Within DFT-PBE, Fe2Co7Ni (P3m1, No. 156) (biaxial ε_∥ = +4.5%, (0001) plane) is found to have a magnetization M of 1.74 Bohr magnetons per atom.